Ta2MgN4 (#63) was studied in HSE06+SOC, where its intrinsic thermopower at 600 K with a scattering rate proportional to the density of states equals 510 uV/K and its intrinsic thermopower at 900 K with a scattering rate proportional to the density of states equals 139 uV/K.

Within r²SCAN+SOC, In3AsSe3 (#8) (remark: The undoped crystal's own electrons and holes change the coefficient by 10 μV/K or more up to 10¹⁸ per cm³ at 600 K and up to 10¹⁹ at 900 K, and the second set's often at heavier doping and lower temperature too. Those values, of which some even have their sign reversed, hang on the gap, and on giving electrons and holes the same relaxation time. r2SCAN usually makes a gap too narrow. HSE06 gives these bands a gap of 0.91 eV) is found to have an intrinsic thermopower at room temperature with a scattering rate proportional to the density of states of -733 uV/K, an intrinsic thermopower at 600 K with a scattering rate proportional to the density of states of -346 uV/K and an intrinsic thermopower at 900 K with a scattering rate proportional to the density of states of -225 uV/K.

Within HSE06+SOC, Sr2ZnP2 (Cmc21) is found to have an intrinsic thermopower at 900 K with a scattering rate proportional to the density of states of -366 uV/K.

Within HSE06+SOC, B2 ruthenium monosilicide is found to have an intrinsic thermopower at room temperature with a scattering rate proportional to the density of states of -2 uV/K, an intrinsic thermopower at 600 K with a scattering rate proportional to the density of states of -5 uV/K and an intrinsic thermopower at 900 K with a scattering rate proportional to the density of states of -10 uV/K.

Within r²SCAN+SOC, ordered CdTe0.75Se0.25 (#160) (remark: The undoped crystal's own electrons and holes change the coefficient by 10 μV/K or more up to 10¹⁹ per cm³ at 900 K, and the second set's often at heavier doping and lower temperature too. Those values hang on the gap, and on giving electrons and holes the same relaxation time. r2SCAN usually makes a gap too narrow. HSE06 gives these bands a gap of 0.91 eV) is found to have an intrinsic thermopower at room temperature with a scattering rate proportional to the density of states of -930 uV/K, an intrinsic thermopower at 600 K with a scattering rate proportional to the density of states of -484 uV/K and an intrinsic thermopower at 900 K with a scattering rate proportional to the density of states of -328 uV/K.

Bi2Ba3O6 (#139) was studied in HSE06+SOC, where its intrinsic thermopower at 600 K with a scattering rate proportional to the density of states equals 833 uV/K and its intrinsic thermopower at 900 K with a scattering rate proportional to the density of states equals 568 uV/K.

Within r²SCAN+SOC, Bi2Pd3S2 (#12) (remark: The undoped crystal's own electrons and holes change the coefficient by 10 μV/K or more up to 10²¹ per cm³ at 300 K, up to 10²¹ at 600 K and up to 10²¹ at 900 K, and the second set's often at heavier doping and lower temperature too. Those values, of which some even have their sign reversed, hang on the overlap, and on giving electrons and holes the same relaxation time. r2SCAN can close a real gap. HSE06 gives these bands no gap) is found to have an intrinsic thermopower at room temperature with a scattering rate proportional to the density of states of -6 uV/K, an intrinsic thermopower at 600 K with a scattering rate proportional to the density of states of -7 uV/K and an intrinsic thermopower at 900 K with a scattering rate proportional to the density of states of -6 uV/K.

InAl3Sb4 (P-43m) was studied in HSE06+SOC, where its intrinsic thermopower at 600 K with a scattering rate proportional to the density of states equals -454 uV/K and its intrinsic thermopower at 900 K with a scattering rate proportional to the density of states equals -188 uV/K.

cobalt sulfarsenide (#31) was studied in HSE06+SOC, where its intrinsic thermopower at 600 K with a scattering rate proportional to the density of states equals 488 uV/K and its intrinsic thermopower at 900 K with a scattering rate proportional to the density of states equals 392 uV/K.

Within r²SCAN+SOC, mercury sulfide (#176) (remark: The undoped crystal's own electrons and holes change the coefficient by 10 μV/K or more up to 10¹⁸ per cm³ at 300 K, up to 10¹⁹ at 600 K and up to 10²⁰ at 900 K, and the second set's often at heavier doping and lower temperature too. Those values, of which some even have their sign reversed, hang on the gap, and on giving electrons and holes the same relaxation time. r2SCAN usually makes a gap too narrow. HSE06 gives these bands a gap of 0.67 eV) is found to have an intrinsic thermopower at room temperature with a scattering rate proportional to the density of states of -186 uV/K, an intrinsic thermopower at 600 K with a scattering rate proportional to the density of states of -110 uV/K and an intrinsic thermopower at 900 K with a scattering rate proportional to the density of states of -87 uV/K.

Within HSE06+SOC, SnIn2ZnSb4 (#121) is found to have an intrinsic thermopower at room temperature with a scattering rate proportional to the density of states of -331 uV/K, an intrinsic thermopower at 600 K with a scattering rate proportional to the density of states of -157 uV/K and an intrinsic thermopower at 900 K with a scattering rate proportional to the density of states of -114 uV/K.

Within HSE06+SOC, Sr2Ca3P4 (P21/c) is found to have an intrinsic thermopower at 900 K with a scattering rate proportional to the density of states of -51 uV/K.

Within r²SCAN+SOC, AlSiTe (#166) (remark: The undoped crystal's own electrons and holes change the coefficient by 10 μV/K or more up to 10¹⁸ per cm³ at 900 K, and the second set's often at heavier doping and lower temperature too. Those values hang on the gap, and on giving electrons and holes the same relaxation time. r2SCAN usually makes a gap too narrow. HSE06 gives these bands a gap of 1.44 eV) is found to have an intrinsic thermopower at 600 K with a scattering rate proportional to the density of states of 846 uV/K and an intrinsic thermopower at 900 K with a scattering rate proportional to the density of states of 565 uV/K.

SrLiAs (#62) was studied in r²SCAN+SOC, where its intrinsic thermopower at 900 K with a scattering rate proportional to the density of states equals 182 uV/K.

GaInAg2Te4 (#82) was studied in HSE06+SOC, where its intrinsic thermopower at 600 K with a scattering rate proportional to the density of states equals -783 uV/K and its intrinsic thermopower at 900 K with a scattering rate proportional to the density of states equals -522 uV/K.

SrSnS2 (Cm) was studied in r²SCAN+SOC (remark: The undoped crystal's own electrons and holes change the coefficient by 10 μV/K or more up to 10¹⁸ per cm³ at 900 K, and the second set's often at heavier doping and lower temperature too. Those values hang on the gap, and on giving electrons and holes the same relaxation time. r2SCAN usually makes a gap too narrow. HSE06 gives these bands a gap of 0.82 eV), where its intrinsic thermopower at room temperature with a scattering rate proportional to the density of states equals 251 uV/K, its intrinsic thermopower at 600 K with a scattering rate proportional to the density of states equals 120 uV/K and its intrinsic thermopower at 900 K with a scattering rate proportional to the density of states equals 54 uV/K.